First-principles data

| formula | space group | system | method | remark | result |
|---|---|---|---|---|---|
| α-cristobalite SiO2(101) with 4.9 NH2 per nm² | - | band of the N-C stretch of CH3 bonded to N (mixed with the C-C stretch of CH3 bonded to C; the lower in wavenumber of 2 such; one mode per cell) at the reacting site after the step N-H* + Hf(NEtMe)4 → N-Hf(NEtMe)3* + HNEtMe, 1.6 nm² cell | r²SCAN+rVV10 | one of several forms of this termination; the product may have lower forms | relative contribution of the named vibration to the band 39 % |
| rock salt Zn0.67Mg0.33O with Y on 12.5% of the cation sites and compensating vacancies on 6.25% of the cation sites | - | stress-free, one quasi-random Zn23Mg16Y6O48 cell | PBEsol | the same calculation in HSE06 missed its lab check | computed bandgap (counting any defect levels) 1.95 eV |
| gas-phase reaction Mo(NH2)Cl4 + NH3 → Mo(NH2)2Cl3 + HCl | - | - | transition-state theory with Eckart tunneling on r²SCAN-D4//ωB97X-D3(BJ) | the same calculation in ωB97M-V missed its lab check on rates | log₁₀[k∞(100 °C)/(cm³ molec⁻¹ s⁻¹)] -17.5; log₁₀[k∞(200 °C)/(cm³ molec⁻¹ s⁻¹)] -16.7; log₁₀[k∞(300 °C)/(cm³ molec⁻¹ s⁻¹)] -16.1; log₁₀[k∞(400 °C)/(cm³ molec⁻¹ s⁻¹)] -15.7 |
| In2O3 in the amorphous phase | - | O atom (bonded to 4 In; 3.04 Å from the defect) at an O vacancy holding one H (charge +1; as H on metal; the missing O was bonded to 4 In; nearest metals In at 2.1 Å, In at 2.1 Å, In at 2.4 Å, In at 2.5 Å and In at 3.5 Å) | r2SCAN | not checked against measurements; a learned potential made the glass; without the cell's charged background, about 0.2 eV higher per unit of positive charge; with the core hole its sign may differ | initial-state O 1s binding energy relative to the average for oxygen in the defect-free film 0.71 eV; initial-state O 1s core-level binding energy shift relative to the same atom in the defect-free structure 0.08 eV |
| the reaction BH2I* → BH2* + I* on Mo(111) | - | - | rev-vdW-DF2 | not checked against measurements | surface reaction energy ΔE, each adsorbate in its own cell -3.83 eV |
| Cu impurity at the coincidence-matched Ir(111)/bilayer-graphene heterointerface | - | 1 solute per 0.83 nm², 13:16 surface-cell coincidence, twist 13.9°, graphene strain -0.5% and -0.5% | r²SCAN+rVV10 | not checked against measurements; an idealized interface, with no sites tried inside the graphene | free-surface segregation energy from a substitutional site in bulk Ir (negative if bound) (solute on the graphene fracture surface) 2.98 eV |
| ordered Mg0.5Zn0.5Se | P-4m2 | point defect Ge(Zn), ordered compound, μi set to the pure elements | r²SCAN+rVV10 with HSE06 band edges | not checked against measurements | defect formation enthalpy with the Fermi energy at midgap 2.22 eV; equilibrium charge state for a mid-gap Fermi level 0.00 e |
| gas-phase oxidative-addition TS for RhCl(PF3) + H2S → RhH(SH)Cl(PF3) | - | triplet PES | ωB97X-D3(BJ) | - | r(S–H) for the bond being broken 1.82 Å; S-H Mayer bond order (breaking bond) 0.33; incipient Rh–S bond distance 2.32 Å; Mayer bond index for the forming Rh-S bond 0.83; incipient Rh–H bond distance 1.62 Å; Mayer bond index for the forming Rh-H bond 0.60 |
| the gas-phase dissociative electron attachment e⁻ + Co(CO)(NO)(CNMe) → Co(CO)(NO)⁻ + CNMe | - | CNMe: methyl isocyanide | CCSD(T)//ωB97X-D3(BJ) | not checked against measurements; some of this molecule's thresholds have a large triples correction | thermochemical threshold at 0 K 0.33 eV |
| gas-phase reaction Al(CH3)3 + CH3CH2OH → Al(CH3CH2O)(CH3)2 + CH4 | - | - | CCSD(T)//ωB97X-D3(BJ) | - | H(products) − H(reactants) at 298 K -148.6 kJ mol⁻¹ |
| OH/H-terminated Ge(100)-(2×1) (one of each per dimer, all OH on the same side of the dimer row) | - | N atom (in C4H12NSi; bonded to 2 C and Si; accepting an H bond from O) of the adsorbed product of the step O-H* + SiH2(NEt2)2 → O-SiH2(NEt2)* + HNEt2, θ = 0.78 nm⁻² | HSE06 ΔSCF on r²SCAN+rVV10 geometries | its lab check passed, but had no case like this; the product may have lower forms | N 1s binding energy (referenced to the vacuum level of the adsorbate-free surface, calibrated to one measured line) 403.31 eV |
| bare WC(0001), ending in W | - | ordered monolayer of the amine C18H39N (R-NH2 → RNH2*, R = octadecyl), packing density 5.47 molecules/nm², 2 per supercell | optB88-vdW on rev-vdW-DF2 geometries | not checked against measurements; noisy by about 0.05 eV | φ (uncoated substrate) 5.08 eV |
| ReAl6 | Cmcm | point defect Re(i) | r2SCAN | not checked against measurements; a lower path may exist | migration volume along c -5.1 Å^3; ν* (Vineyard), ∥ c 24 THz; absolute value of the imaginary vibrational frequency at the transition state for the jump along the c axis 1.0 THz |
| V_O + H near the Al2O3/In0.5Ga0.5As(110) interface | - | 0.3 Å deep in amorphous Al2O3, taking interface 1, its contact with the top (110) face of In0.5Ga0.5As, as the origin | HISS | one site in one model; includes a wider rearrangement of the stack; the carrier is trapped on other atoms nearby; the passivant doesn't stay bonded at the defect; its depth differs with its charge; not checked against measurements | binding energy of H relative to a free H atom (positive if bound), charge state +1 before and after binding 3.08 eV; E_bind(H) (relative to the isolated atom, εF at the VBM of In0.5Ga0.5As, positive if exothermic) 3.08 eV |
| a free-standing (110) film of 8 cation layers cut from monoclinic (P21/c) Hf0.5Zr0.5O2 | - | Hf and Zr in alternate planes, with 3 HF taken up on each face per 38 Å² cell | PBEsol on r²SCAN+rVV10 geometries | not checked against measurements; sensitive to the arrangement of H | unsigned vacuum potential jump ΔV_vac between opposite faces 0.11 eV |
| Si2H6* → 2 SiH3* on Cl-precovered Ru(0001) (5.9 Cl/nm²) | - | slab area 1.02 × 10⁻¹⁴ cm² per cell | harmonic transition-state theory on optB88-vdW//rev-vdW-DF2 | the same calculation in rev-vdW-DF2 missed its lab check on clean surfaces' barriers; an adsorbate has partly split; it may split as it lands; the barrier may be too low, as DFT didn't follow the whole path | 200 °C forward rate constant, log10(k/s⁻¹) 8.0; 300 °C forward rate constant, log10(k/s⁻¹) 8.8; 400 °C forward rate constant, log10(k/s⁻¹) 9.4 |